Simulation summary

crystal, symmetry, functional, volume [Å³/atom]
Al₃B₅N₅As₃, P3m1, r²SCAN, 11.0
Mo-Rh compound Mo₃Rh, Pm3̄n, MS-B86bl, 15.2